| Compound | Space group | Case | Method | Remark | Result |
|---|---|---|---|---|---|
| intermetallic Ag₉Cu(110) surface | P4/m, No. 83 | 9.0-Å-thick slab | LDA | doubtful: the cell, or its vacuum, may be too small for this result | work function Φ 4.38 eV |
| RbAg₃Te₂ (rubidium silver telluride) | C2/m, No. 12 | (110) slab, 8.7-Å-thick slab | TM | - | E_vac − E_CBM 2.82 eV |
| CaPtGa2 | Cmcm | - | r²SCAN | - | computed bandgap 0.00 eV |
| intermetallic PdAu₂Zn₅ | C2/m, No. 12 | Pt_Pd, substituted fraction x = 1/4 | PBEsol | - | electronic DOS in a window of about ±0.4 eV centered on the Fermi energy 0.236 states/eV per atom |
| Ti₃Zn₂O (titanium zinc oxide) | P4₁32, No. 213 | Cu_Zn, substituted fraction x = 1/8 | HSE06 | - | ΔE_sub 0.43 eV |
| intermetallic Fe₇Co₂(0001) surface | P3̄m1, No. 164 | 14.6-Å-thick slab | HSE06 | doubtful: it includes the strain energy of another functional's geometry | surface energy σ 2.64 J m⁻² |
| Au4CuGa2 | Pbam | neutral Au vacancy (13-fold site), 28-atom cell | HSE06 | - | electronic DOS in a window of about ±0.4 eV centered on the Fermi energy 0.267 states/eV per atom |
| SnGe₆S₃Te₄ | Cm, No. 8 | neutral V_S (next to 3 Ge), 28-atom simulation cell | HSE06 | - | computed width of the largest electronic gap close to EF 0.476 eV; computed HOMO-LUMO gap 0.476 eV |
| Ba₃HfFe₂O₉ (barium hafnium iron oxide) | P3̄m1, No. 164 | neutral Oᵢ, 30-atom simulation cell | HSE06 | doubtful: the run may have ended in a false, metastable or unconverged electronic or spin state | computed width of the largest electronic gap close to EF 0.461 eV; computed HOMO-LUMO gap 0.461 eV; net magnetic moment of the simulation cell (spin only) 8 Bohr magnetons; largest on-site spin moment 3.700 Bohr magnetons |
| L21 ZrNi₂Ga(110) surface | - | 8.5-Å-thick slab | PBEsol | - | electronic DOS in a window of about ±0.2 eV centered on the Fermi energy 0.611 states/eV per atom |
| stannite Cu₂ZnGeSe₄ | - | Ta_Cu, substituted fraction x = 1/8 | r²SCAN | - | ΔE_sub 1.85 eV |
| Mg₃Ni₂O₆ (magnesium nickel oxide) | I4/mmm, No. 139 | - | PBEsol | - | electronic DOS in a window of about ±0.4 eV centered on the Fermi energy 0.353 states/eV per atom; spin polarization near EF 11.86 %; largest on-site spin moment 0.512 Bohr magnetons |
| BaPd₂InGe (barium palladium indium germanide) | P4/nmm, No. 129 | - | r²SCAN | - | formation energy from the elements -0.70 eV/atom |
| MgS₂ (magnesium sulfide) | R3̄m, No. 166 | - | PBEsol | - | computed direct gap Eg,dir 1.047 eV |
| Ba₂Pb₂Hf₃ZrO₁₂ | P4̄m2, No. 115 | - | r²SCAN | - | atomic volume 14.4 Å3/atom |
| Sn₆AsTe₃S₂ | C2/m, No. 12 | - | HSE06 | - | electronic DOS in a window of about ±0.4 eV centered on the Fermi energy 0.275 states/eV per atom |